Computed values

DFT (PBEsol) predicts that the (010) surface of orthorhombic Gd2B3C2 (Cmmm) (thickness t = 20.5 Å) has a net magnetization of 2.02 Bohr magnetons per atom.
DFT (PBEsol) gives Ce at the Lu position (CeLu) in M'-LuTaO4 (site fraction 1/4) an a-axis lattice constant of 5.092 Å, a unit-cell parameter b of 5.437 Å, a lattice constant c of 5.272 Å, a doped-site bond distance d_avg, averaged over the 8 nearest neighbours of 2.413 Å and an atomic volume change ΔΩ/Ω0 of 2.945 %.
r2SCAN meta-GGA predicts that Pt at the Ni position (PtNi) in tetragonal IrNi2 (I4/mmm) (site fraction 1/18) has an a-axis lattice constant of 2.632 Å, a lattice constant c of 10.41 Å, a doped-site bond distance d_avg, averaged over the 12 nearest neighbours of 2.602 Å and an atomic volume change ΔΩ/Ω0 of 1.786 %.
r2SCAN meta-GGA predicts that a neutral missing N atom (VN) (next to 1 Ga and 3 Si) in orthorhombic Zn3Ga2Si3N8 (Cmm2) (32 atoms per supercell) (remark: doubtful) has a net spin magnetic moment per cell of 0.333 μ_B and a highest spin magnetic moment among all atomic sites of 0.034 μ_B.